Ru substituting for Ni at the Σ3 (111)[1-10] symmetric tilt grain boundary in CsCl-type NiAl, one solute atom per 0.57 nm² / DFT-r2SCAN (remark: not checked against measurements) / energy of the solute at its most stable segregation site minus that on a substitutional site in bulk NiAl -0.18 eV